Formula, Symmetry, Method, Cell volume per atom [Å3/atom]
orthorhombic BiPbCsF6, Ima2, r2SCAN meta-GGA, 24